Within B3PW91, monoclinic gold monosulfide (space group C2/m) is found to have a theoretical energy band gap of 1.77 eV.

trigonal Ba3O2S (space group P-3m1) was studied in MACE-MPA-0 (machine-learned potential), where its elastic stiffness coefficient c44 equals 29.34 GPa, its Poisson's ratio from the Hill-averaged bulk and shear moduli equals 0.285, its polycrystalline longitudinal sound velocity equals 4.039 km s⁻¹, its isotropic aggregate V_S equals 2.213 km s⁻¹ and its elastic Debye temperature θ_D equals 250.1 K.